Simulation summary

formula & space group & method & result & experiment \\
\hline
CaWO4 (calcium wolframate) & I41/amd, #141 & HSE06 & electronic dielectric constant 3.00; index of refraction 1.73; linear birefringence 0.065; reflectance in the transparent region below the gap 0.072; clamped-ion polarisability 8.60 Å³ per formula unit & CaWO4 (scheelite, I41/a): electronic permittivity = 3.75 (along c), refractive index = 1.918 (at 589 nm), size of the birefringence = 0.017 (at 589 nm) \\
Gd3NbO7 & Pnma, #62 & r2SCAN and HSE06 & electronic dielectric constant 4.29; ionic part of the relative permittivity 22.0; index of refraction 2.07; linear birefringence 0.039; reflectance in the transparent region below the gap 0.122; clamped-ion polarisability 18.8 Å³ per formula unit & - \\